the gas-phase dissociative electron attachment e⁻ + HfCp2(OMe)2 → HfCp(OMe)2 + Cp⁻ by ωB97M-V//ωB97X-D3(BJ) (remark: not checked against measurements) -> 0 K thermochemical threshold energy 1.95 eV
gas-phase dissociative electron attachment e⁻ + SiMe3(NEt2) → SiMe3 + NEt2⁻ by B2GP-PLYP-D3(BJ)//ωB97X-D3(BJ) (remark: not checked against measurements) -> 0 K thermochemical threshold energy 3.35 eV
gas-phase ion-pair formation e⁻ + GeCl4(PMe3) → GeCl4⁻ + PMe3⁺ + e⁻ by PBE0-D3(BJ)//ωB97X-D3(BJ) (remark: not checked against measurements) -> 0 K thermochemical threshold energy 6.13 eV
gas-phase dissociative electron attachment e⁻ + SiMe3(NCO) → SiMe2(NCO)⁻ + CH3 by ωB97M-V//ωB97X-D3(BJ) (remark: not checked against measurements) -> 0 K thermochemical threshold energy 2.46 eV
gas-phase dissociative electron attachment e⁻ + AsH2(SiMe3) → AsH(SiMe3)⁻ + H by CCSD(T)//ωB97X-D3(BJ) (remark: not checked against measurements) -> 0 K thermochemical threshold energy 1.48 eV
Br-atom loss on electron ionization of gaseous CH<sub>3</sub>Br (products: CH<sub>3</sub>⁺ + Br + 2 e⁻) by CCSD(T)//ωB97X-D3(BJ) -> 0 K thermochemical threshold energy 12.71 eV
formation of the CoCl<sub>2</sub>⁺/O⁻ ion pair in electron collisions with free CoOCl<sub>2</sub> molecules by ωB97M-V//ωB97X-D3(BJ) (remark: not checked against measurements; unsure, as CCSD(T) disagrees) -> 0 K thermochemical threshold energy 10.65 eV
C<sub>2</sub>H<sub>4</sub>⁺ + SiH<sub>2</sub> + 2e⁻ fragmentation channel of gas-phase SiH<sub>2</sub>(C<sub>2</sub>H<sub>4</sub>) under electron impact by r²SCAN-D4//ωB97X-D3(BJ) (remark: not checked against measurements) -> 0 K thermochemical threshold energy 12.37 eV
Br-atom loss on electron ionization of gaseous FeBr(CO) (products: Fe(CO)⁺ + Br + 2 e⁻) by CCSD(T)//ωB97X-D3(BJ) (remark: not checked against measurements) -> 0 K thermochemical threshold energy 11.06 eV
gas-phase DI process e⁻ + WF(OH) → 2e⁻ + WF⁺ + OH by B2GP-PLYP-D3(BJ)//ωB97X-D3(BJ) (remark: not checked against measurements; a ground state's spin is unsure) -> 0 K thermochemical threshold energy 13.52 eV
the gas-phase dissociative ionization e⁻ + MoOS2 → MoOS + S⁺ + 2 e⁻ by r²SCAN-D4//ωB97X-D3(BJ) (remark: not checked against measurements) -> 0 K thermochemical threshold energy 14.74 eV
gas-phase dissociative electron attachment e⁻ + VO(OMe)2 → V(OMe)2 + O⁻ by B2GP-PLYP-D3(BJ)//ωB97X-D3(BJ) (remark: not checked against measurements) -> 0 K thermochemical threshold energy 4.90 eV
Br-atom loss on electron ionization of gaseous LaOBr (products: LaO⁺ + Br + 2 e⁻) by ωB97M-V//ωB97X-D3(BJ) (remark: not checked against measurements) -> 0 K thermochemical threshold energy 9.44 eV
the gas-phase dissociative ionization e⁻ + Ir(acac)(chd) → Ir(chd)⁺ + acac + 2 e⁻, acac: acetylacetonato, chd: 1,3-cyclohexadiene by r²SCAN-D4//ωB97X-D3(BJ) (remark: not checked against measurements) -> 0 K thermochemical threshold energy 11.32 eV
the gas-phase dissociative ionization e⁻ + SnHI → SnH⁺ + I + 2 e⁻ by PBE0-D3(BJ)//ωB97X-D3(BJ) (remark: not checked against measurements) -> 0 K thermochemical threshold energy 10.10 eV
the gas-phase dissociative electron attachment e⁻ + Nb(SiH3)Cl4 → Nb(SiH3)Cl3 + Cl⁻ by r²SCAN-D4//ωB97X-D3(BJ) (remark: not checked against measurements) -> 0 K thermochemical threshold energy -0.08 eV
Nb(NH<sub>2</sub>) + O⁻ channel of DEA to gaseous NbO(NH<sub>2</sub>) by B2GP-PLYP-D3(BJ)//ωB97X-D3(BJ) (remark: not checked against measurements) -> 0 K thermochemical threshold energy 6.15 eV
gas-phase dissociative ionization e⁻ + Mo(NtBu)(NH2) → Mo(NH2) + NtBu⁺ (rearranged) + 2 e⁻ by ωB97M-V//ωB97X-D3(BJ) (remark: not checked against measurements; a structure keeps a stray imaginary mode) -> 0 K thermochemical threshold energy 10.55 eV
gas-phase dissociative ionization e⁻ + InMe3(OH2) → InMe2(OH2) + CH3⁺ + 2 e⁻ by CCSD(T)//ωB97X-D3(BJ) (remark: not checked against measurements) -> 0 K thermochemical threshold energy 12.63 eV
gas-phase dissociative electron attachment e⁻ + SiF(NMe2)3 → SiF(NMe2)2⁻ + NMe2 by PBE0-D3(BJ)//ωB97X-D3(BJ) (remark: not checked against measurements) -> 0 K thermochemical threshold energy 2.93 eV
gas-phase dissociative ionization e⁻ + HiPr-amd → (CH3)2CHNC(CH3)NH⁺ (rearranged) + iPr + 2 e⁻, parent molecule: N,N'-diisopropylacetamidine by r²SCAN-D4//ωB97X-D3(BJ) -> 0 K thermochemical threshold energy 8.83 eV
gas-phase dissociative electron attachment e⁻ + GeH3(iPr) → GeH3⁻ + iPr by ωB97M-V//ωB97X-D3(BJ) (remark: not checked against measurements) -> 0 K thermochemical threshold energy 1.36 eV
the gas-phase dissociative ionization e⁻ + SeMe(vinyl) → SeMe⁺ + C2H3 + 2 e⁻ by PBE0-D3(BJ)//ωB97X-D3(BJ) (remark: not checked against measurements) -> 0 K thermochemical threshold energy 11.92 eV
the gas-phase dissociative ionization e⁻ + SiF2(NCO) → SiF(NCO)⁺ + F + 2 e⁻ by B2GP-PLYP-D3(BJ)//ωB97X-D3(BJ) (remark: not checked against measurements) -> 0 K thermochemical threshold energy 14.36 eV
CFI<sub>2</sub> + Br⁺ + 2e⁻ channel in the electron ionization of gas-phase CFBrI<sub>2</sub> by B2GP-PLYP-D3(BJ)//ωB97X-D3(BJ) (remark: this method's mean absolute error is over its lab check's limit) -> 0 K thermochemical threshold energy 14.10 eV
S-atom loss on electron ionization of gaseous WSCl<sub>3</sub> (products: WCl<sub>3</sub>⁺ + S + 2 e⁻) by r²SCAN-D4//ωB97X-D3(BJ) (remark: not checked against measurements; a ground state's spin is unsure) -> 0 K thermochemical threshold energy 13.24 eV
formation of the GeCl<sub>2</sub>(NSi<sub>2</sub>H<sub>6</sub>)⁺/Cl⁻ ion pair in electron collisions with free GeCl<sub>3</sub>(NSi<sub>2</sub>H<sub>6</sub>) molecules by PBE0-D3(BJ)//ωB97X-D3(BJ) (remark: not checked against measurements) -> 0 K thermochemical threshold energy 7.88 eV
gas-phase dissociative ionization e⁻ + SnCl2(OEt) → SnCl2⁺ + OEt + 2 e⁻ by B2GP-PLYP-D3(BJ)//ωB97X-D3(BJ) (remark: not checked against measurements; a structure keeps a stray imaginary mode) -> 0 K thermochemical threshold energy 11.28 eV
gas-phase ion-pair formation e⁻ + ZrCl(OMe)2 → ZrCl(OMe)⁺ + OCH3⁻ + e⁻ by PBE0-D3(BJ)//ωB97X-D3(BJ) (remark: not checked against measurements) -> 0 K thermochemical threshold energy 10.09 eV
Cl-loss channel forming SiF<sub>2</sub>I⁻ in DEA to gaseous SiF<sub>2</sub>ClI by B2GP-PLYP-D3(BJ)//ωB97X-D3(BJ) (remark: not checked against measurements) -> 0 K thermochemical threshold energy 1.90 eV
gas-phase DI process e⁻ + AlH(NiPr<sub>2</sub>) → 2e⁻ + AlH⁺ + NiPr<sub>2</sub> by ωB97M-V//ωB97X-D3(BJ) (remark: not checked against measurements) -> 0 K thermochemical threshold energy 10.44 eV
gas-phase dissociative ionization e⁻ + WO(OMe)2 → WO(OMe) + OCH3⁺ (rearranged) + 2 e⁻ by ωB97M-V//ωB97X-D3(BJ) (remark: not checked against measurements) -> 0 K thermochemical threshold energy 12.09 eV